Simulation summary

crystal & case & functional & remark & base-10 logarithm of the gas permeability of that cell in mol/(m·s·Pa) at 25 °C in the dilute limit & base-10 logarithm of the gas permeability of that cell in mol/(m·s·Pa) at 200 °C in the dilute limit & base-10 logarithm of the gas permeability of that cell in mol/(m·s·Pa) at 400 °C in the dilute limit & base-10 logarithm of the gas permeability of that cell in mol/(m·s·Pa) at 900 °C in the dilute limit \\
\hline
a-Al2SiO5 & one triplet O2 molecule, one cell's permeation bottleneck, inside a 4 Al/2 Si/6 O ring, center 1.46 Å from the nearest original glass atom position, tightest contact 2.38 Å from O to O & transition-state theory on r2SCAN+rVV10 & not checked against measurements; a learned potential made the glass; the search can miss sites where the gas takes an electron or reacts; uncertain by an order of magnitude or more; a real film may be far more permeable & -56.6 & -41.5 & -33.7 & -25.8 \\